{"formula": "AlMo3", "sg": "Pm-3n", "case": "Ga substitutional on Al (Ga_Al), chemical potentials bounded by the elemental phases or spontaneous vacancy formation, competing compounds not considered", "xc": "PBEsol on r2SCAN geometries", "remark": "not checked against measurements", "solution energy (Mo-rich, Ga from bulk Ga) [eV]": -0.79, "solution energy (Al-rich, Ga from bulk Ga) [eV]": 0.17}
{"formula": "Sn adatom on Rh(100)", "xc": "r2SCAN+rVV10", "remark": "the program warned about an electronic state", "distance to the nearest Rh atom (at the easiest hop's saddle) [Å]": 2.56, "height above the clean surface's outermost atom (at the easiest hop's saddle) [Å]": 2.16, "Bader charge (at the easiest hop's saddle) [e]": 0.55, "magnitude of its Hirshfeld spin moment (at the easiest hop's saddle) [μB]": 0.00}
{"formula": "amorphous Si40O70 (SiOₓ, x = 1.75)", "case": "reaction Si-O + H2 → Si-H + H-O of one molecule with one Si-O bond, at one Si–O bond (1.65 Å) chosen for its low-lying transition state, where the attacked Si has 3 O and 1 Si neighbors and the leaving O has 2 Si neighbors and a bond angle of 135°", "xc": "PBE0-D3(BJ) on r2SCAN+rVV10 geometries", "remark": "the glass is a bond-switching model", "calculated gap of the cell at Γ (before the molecule comes) [eV]": 6.54, "calculated gap of the cell at Γ (with the molecule beside it, before it reacts) [eV]": 6.56, "calculated gap of the cell at Γ (at the transition state) [eV]": 6.49, "calculated gap of the cell at Γ (in the product) [eV]": 6.60}
{"formula": "clean platinum (111) surface", "case": "ordered monolayer of the phosphonic acid C6H7O3P (R-PO(OH)2 → RPO3H* + ½ H2, R = phenyl), packing density 5 molecules/nm², 2 per supercell", "xc": "rev-vdW-DF2", "remark": "not checked against measurements", "work function of the uncoated surface [eV]": 5.97}
{"formula": "a-InGaZnO4 terminated by OH at an areal density of 6.9 nm⁻²", "case": "band of the bend of OH bonded to Ga and In (the higher in wavenumber of 2 such; one mode per cell) at the reacting site before the step O-H* + Si2Cl6 → O-Si(SiCl3)Cl2* + HCl (SiCl3 = trichlorosilyl), simulation cell of 1.2 nm²", "xc": "DFT (PBEsol)", "remark": "not checked against measurements; one small patch, and a learned potential made the glass", "infrared intensity (per cell, field normal to the surface) [km/mol]": 6.4}
{"formula": "3R-MoS2", "case": "Mn substitutional on Mo (Mn_Mo)", "xc": "hybrid DFT (HSE06)", "distance from the Mn atom to its nearest neighbour, S (charge 0) [Å]": 2.32, "displacement of the Mn atom from the lattice site (charge 0) [Å]": 0.11, "distance from the Mn atom to its nearest neighbour, S (charge -1) [Å]": 2.32, "displacement of the Mn atom from the lattice site (charge -1) [Å]": 0.13, "distance from the Mn atom to its nearest neighbour, S (charge -2) [Å]": 2.31, "displacement of the Mn atom from the lattice site (charge -2) [Å]": 0.01}
{"formula": "B4 ZnO", "case": "Pt substitutional on Zn (Pt_Zn), total spin moment of 1 μB in the +1 charge state and 0 μB in the 0 charge state", "xc": "DFT (r2SCAN)", "remark": "the spin is unsure; such barriers missed their lab check, and real ones can be far lower", "classical capture barrier from the configuration-coordinate curves (electron capture at charge +1) [eV]": 0.10, "Marcus capture barrier (electron capture at charge +1) [eV]": 0.09, "Marcus capture barrier (hole capture at charge 0) [eV]": 0.01}
{"formula": "amorphous In-Ga-Zn oxide (In:Ga:Zn = 3:2:1)", "case": "O atom (neighbours Ga at 1.93 Å (which has 4 O), Zn at 1.97 Å (4 O), Ga at 2.00 Å (4 O), In at 2.21 Å (5 O); 2.47 Å from the defect) at an O vacancy (charge +2; the missing O was bonded to 2 In, 1 Ga and 1 Zn; nearest metals Ga at 2.0 Å, In at 2.1 Å, Zn at 2.2 Å, In at 2.2 Å and In at 3.4 Å)", "xc": "HSE06 ΔSCF on r2SCAN geometries", "remark": "not checked against measurements; a learned potential made the glass; without the cell's charged background, about 0.2 eV higher per unit of positive charge", "core-level O 1s binding-energy shift (relative to its element's mean in the defect-free film) [eV]": 1.32}
{"formula": "zircon (ZrSiO4)", "case": "Pd substitutional on Si (Pd_Si)", "xc": "DD-RSH-CAM", "remark": "the carriers may be the host's own; a charge may not be stable", "highest stable charge [e]": 2}
{"formula": "Si0.5Ge0.5(100)-(2×1) with the dangling bond of every dimer atom saturated by one H", "case": "C atom (in C5H5Mg; bonded to H, 2 C and Mg; one of 5 alike) of the adsorbed product of the step Si-H* + MgCp2 → Si-Mg(C5H5)* + CpH, adsorbate coverage of 0.82 per nm²", "xc": "r2SCAN+rVV10", "remark": "one random arrangement of the alloy; the product may have lower forms", "bond length C-H [Å]": 1.08, "bond length C-C [Å]": 1.42, "bond length C-Mg [Å]": 2.30, "height above the adsorbate-free surface's top heavy atom [Å]": 3.8}
{"formula": "wurtzite BeO", "sg": "P63mc", "case": "Pt at an interstitial site (Pt_i)", "xc": "hybrid DFT (HSE06)", "distance from the Pt atom to its nearest neighbour, Be (charge -4) [Å]": 2.02}
{"formula": "thermal ALD of Cu on Cu(111) from [Cu(iPr-amd)]2, then N2O", "case": "doses: 10 Pa for 2 s then 100 Pa for 10 s, with 5 s purges, iPr-amd: N,N'-diisopropylacetamidinate", "xc": "a mean-field microkinetic model on r2SCAN+rVV10//rev-vdW-DF2 (worse than guessing on published processes)", "remark": "this model missed its lab check; the precursor already loosens a ligand as it lands; the model has no sink for the precursor's carbon, so any that stays limits growth; saturation is unsure, as dense layers rebuild the surface; no growth of Cu, with solid C favoured; that may be false, as this functional puts deposition too far uphill", "net Cu growth per cycle (100 °C) [atoms/nm²]": 0.00}